First-principles data

Q: What does r²SCAN give for SrScGe in P4/nmm?
A: The bulk modulus K is 45 GPa.

Task: estimate the r²SCAN result for SrOs4Sb12 in Im-3.
Answer: bulk modulus K 107 GPa